First-principles data

According to HSE06, CoV2Se4 (C2/m, No. 12) has a calculated least direct gap of 1.27 eV.
At the HSE06 level, (C2H6)(CH4)(HCl)2(PCl2F) (P-1, No. 2) shows a calculated least direct gap of 5.92 eV.
According to r²SCAN+rVV10, rhombohedral germanium(II) telluride has a density of 6.12 g/cm³, an energy above competing phases of 24 meV/atom and a cohesive energy of 3.33 eV/atom. Measurements on GeTe (R3m) find a density of 6.2 g/cm³ (approximate) and a cohesive energy of 589 kJ/mol (heats of formation).
According to r2SCAN, LaMn2Ge2 (I4/mmm, No. 139) has a volume of 19.7 Å³ per atom.
At the r2SCAN level, the (01-11) facet of SrZn2Sb2 (P-3m1, No. 164) shows a surface energy of 0.33 J/m².
At the r²SCAN+rVV10 level, Y6Bi5Te7 (Pccm, No. 49) shows a volume of 29.4 Å³ per atom.
At the r2SCAN level, ZrNbN (P4/mmm) shows a bulk modulus of 217 GPa.
According to a learned potential, at 300 K with vibrations, on a structure that the potential relaxed and DFT didn't, Cu2Ag6Zn3Si2 (Pmma, No. 51) has a volume at 300 K with vibrations by a learned potential of 15.58 Å³ per atom.
At the AMSET, without screening, in r²SCAN with spin-orbit coupling level, Ca6Sn2NH (Fm-3m, No. 225) (temperature: 600, carriers: holes, doping: 19) shows a mobility of holes at 600 K by AMSET of 34 cm²/(V s), a Seebeck coefficient with 10¹⁹ holes per cm³ at 600 K by AMSET of 395 μV/K and a peak power factor with holes at 600 K by AMSET of 22.1 μW/(cm K²).
According to r2SCAN, Eu2Cu3Ag6In8 (R-3m, No. 166) has a bulk modulus of 76 GPa.
According to r²SCANh, La14Ti12O45 (P1, No. 1) (remark: without LO-TO splitting) has a top optical phonon of 812 cm⁻¹.
At the r2SCAN level, hafnium lead carbide MAX phase shows a calculated band gap of 0.00 eV.